[r2SCAN on r2SCAN+rVV10 geometries] surface-fluorinated monoclinic HfO2(001) bearing 7.6 bridging fluorine atoms per square nanometer, surface O atom (bonded to 2 Hf, and to Mo of the adsorbate; 0.1 Å above the adsorbate-free surface's top heavy atom) beside reacted MoF6 (split into F5Mo (on Hf and O) and F (on Hf)), adsorption density 0.95 nm⁻² (remark: one of several forms of this termination; the surface is metastable, as it has a lower form; other products may be lower): Bader charge on O in the ground state = -1.07 e, final-state partial charge on O from Bader analysis, including the charge of the core hole = -0.70 e